First-principles data

At the r²SCAN level, a (1 1 1) slab of Ca-Rh compound Ca8Rh [Fm-3m] (6.4 Å thin film) (remark: doubtful) shows a work function Φ of 2.79 eV.
According to GAM, a (0001)-oriented CoSr3C3N3 surface [P6_3/m] (8.0 Å thin film) has a work function Φ of 2.14 eV.
According to GGA-PBEsol, a (1 1 0) slab of Ba-Sc-Al compound BaSc4Al5 [P4/mmm] (9.8 Å thin film) has a work function Φ of 3.11 eV.
At the rev-vdW-DF2 level, a (1 1 0) slab of TiHfNbC3 (titanium hafnium niobium carbide) [I4mm] (8.9 Å thin film) shows a work function Φ of 4.25 eV.
At the r²SCAN level, a (0 1 0) slab of Sc-Au-Ga compound ScAu8Ga2 [P-1] (9.8 Å thin film) shows a work function Φ of 4.92 eV.
At the HSE level, a (11-20)-oriented film of LaAuGe (lanthanum gold germanide) (thickness ≈ 9 Å, indices referred to the ordered cell, Cu substituted for the outermost Au) shows a work function Φ of 3.37 eV.
At the HSE level, a (1 1 0) slab of Mg-Zr-Ru-Rh compound MgZrRuRh [F-43m] (4.5 Å thin film) shows a work function Φ of 4.15 eV.
At the r²SCAN level, the (11-20) surface of Zr2Pd3NiAl2 [P3m1] (4.2 Å film) shows a work function Φ of 4.34 eV.